transition-state theory on HSE06-D3(BJ)//r²SCAN+rVV10 predicts that the reaction [C6H5N]H* + ZnEt2 → [C6H5N]ZnEt* + C2H6 (ZnEt2 = diethylzinc) at a full inhibitor layer of aniline (bound by aniline + OH* → C6H6N* + H2O; 4.5 per nm²), less one molecule per cell, on a-Al₂O₃ (7.2 OH/nm²) (1.11 nm² surface unit cell, gas-phase pressure of 10 Pa) (remark: not checked against measurements; an unconfirmed saddle; crowded by its periodic images; one patch of a glass that a learned potential made; the slab has a lower form; with estimated vibrations) has a decadic logarithm of the rate coefficient in s⁻¹ for reaction out of the adsorbed state at 250 °C of -2.7.
transition-state theory on optB88-vdW//r²SCAN+rVV10 predicts that the reaction [C3H4F3S]* + HfCl4 → Cl* + [C3H4F3S]HfCl3 at a full inhibitor layer of CF3C2H4SH (bound by CF3C2H4SH → C3H4SF3* + ½ H2; 6.1 per nm²) on W(110) (clean surface) (1.48 nm² surface unit cell, gas-phase pressure of 10 Pa) (remark: not checked against measurements; a structure isn't fully relaxed; from a constrained structure, not a true saddle; with estimated vibrations) has a decadic logarithm of the rate coefficient in s⁻¹ for reaction out of the adsorbed state at 250 °C of -39.3.
transition-state theory on rev-vdW-DF2//r²SCAN+rVV10 predicts that the reaction [C6H6N]* + HfCl4 → Cl* + [C6H6N]HfCl3* at a full inhibitor layer of aniline (bound by aniline → C6H6N* + ½ H2; 3.7 per nm²) on Cu(110) (clean surface) (1.08 nm² surface unit cell, gas-phase pressure of 10 Pa) (remark: not checked against measurements; the top may be a constrained point on the way into the layer; with estimated vibrations) has a decadic logarithm of the rate coefficient in s⁻¹ for reaction out of the adsorbed state at 250 °C of 5.4.
transition-state theory on HSE06-D3(BJ)//r²SCAN+rVV10 predicts that the reaction Ge-H* + PH2(tBu) → Ge-PH2* + isobutane (PH2(tBu) = (tert-butyl)phosphine) on Si₀.₅Ge₀.₅(100)-(2×1):H (1 H per dimer atom) (1.22 nm² surface unit cell, gas-phase pressure of 10 Pa) (remark: r2SCAN+rVV10 missed its lab check on sticking probabilities; a lower path may exist; a structure isn't fully relaxed; one random arrangement of the alloy; with estimated vibrations) has a decadic logarithm of the rate coefficient in s⁻¹ for reaction out of the adsorbed state at 250 °C of -16.5.